DFT results

At the r2SCAN ΔSCF on r2SCAN+rVV10 geometries level, a surface W atom (bonded to 10 W, and to O of the adsorbate; 0.2 Å above the adsorbate-free surface's top heavy atom) beside reacted WOCl4 (split into ClOW (on W) and 3 × Cl (on W)) on bare (110)-oriented tungsten surface (adsorbate coverage of 0.88 per nm²) (remark: its lab check passed, but had no case like this; other products may be lower) shows a W 4f7/2 binding energy (referenced to the Fermi level, calibrated to one measured line) of 31.73 eV, a W 4f7/2 BE shift from the substrate signal of 0.34 eV, a W 4f7/2 core-level shift excluding final-state screening, relative to the same line of the substrate of 0.45 eV and a final-state component of the W 4f7/2 CLS (referenced to the substrate line) of -0.11 eV.